When the (11-20) surface of Y<sub>3</sub>C (R-3m) (film 8.9 angstroms in thickness) is calculated with optB88-vdW, the work function φ is 3.06 eV. We ran WC on the (010) surface of W<sub>2</sub>MoVO<sub>8</sub> (Cmmm) (film 3.4 angstroms in thickness) and found that its work function φ is 4.76 eV. We ran PBEsol on a thin film exposing the (0001) face of Ti<sub>6</sub>Al<sub>2</sub>O (about 9 Å thick, orientation given in the ordered crystal's axes, with hafnium in place of the outermost titanium) and found that its work function φ is 4.39 eV. We ran SOGGA on the (001) surface of Na<sub>6</sub>MgSn<sub>2</sub> (C2/m) (film 9.2 angstroms in thickness) and found that its work function φ is 2.78 eV. When the (010) surface of TaSi<sub>2</sub>C<sub>3</sub> (Cmc2<sub>1</sub>) (film 8.5 angstroms in thickness) is calculated with HSE12s, the work function φ is 4.33 eV. We ran r2SCAN on the (100) surface of Ti<sub>4</sub>Nb<sub>4</sub>Zn (I4/mmm) (film 14.0 angstroms in thickness) and found that its work function φ is 3.54 eV. When the (10-10) surface of Sr<sub>2</sub>NiCu (P6<sub>3</sub>/mmc) (film 10.8 angstroms in thickness) is calculated with HSEsol, the work function φ is 2.97 eV. When a neutral In vacancy (V_In) (5-fold site) in a sheet of In2SSeTe (supercell of 35 atoms) is calculated with PBEsol (remark: doubtful: the cells may differ in a second way, such as a distortion that only some of them made, so their differences needn't come from the stated change), the work function φ is 4.82 eV. When a thin film exposing the (110) face of ordered CoGa<sub>0.5</sub>Al<sub>0.5</sub> (t ≈ 8 Å, outermost Al atoms replaced with In) is calculated with HSEsol, the work function φ is 4.71 eV. When the (110) surface of UAu2Al2 (Cmme) (4.3 Å film) is calculated with r2SCAN (remark: not the ground state; doubtful: this method may have relaxed the cell to another structure than the given one), the work function φ is 3.87 eV. When the (001) surface of Sc2IrO6 (P42/mnm) (14.0 Å film) is calculated with HSE06, the work function φ is 3.94 eV. When a nanosheet of ReW2S3Se3 (Cm) (1-layer) is calculated with MS-B86bl (remark: doubtful), the work function φ is 3.45 eV. When the (110) surface of V4W3Mn (P4/mmm) (10.6 Å film) is calculated with LDA, the work function φ is 4.59 eV. When the (110) surface of BaSr<sub>2</sub>Zn (P4mm) (film 11.4 angstroms in thickness) is calculated with SCAN+rVV10, the work function φ is 2.67 eV. When the (101) surface of Ba<sub>4</sub>AgIn (P4/mmm) (film 7.9 angstroms in thickness) is calculated with PBEsol, the work function φ is 2.41 eV. We ran BEEF-vdW on the (010) surface of Mg<sub>2</sub>YAu (Cmcm) (film 15.2 angstroms in thickness) and found that its work function φ is 3.17 eV.